Calculated properties

TiPd2Cu in I4/mmm | HSE06 (remark: without LO-TO splitting) | highest Γ-point phonon frequency 222 1/cm
hexagonal zirconium monoxide in No. 189 | TM | calculated bandgap 0.00 eV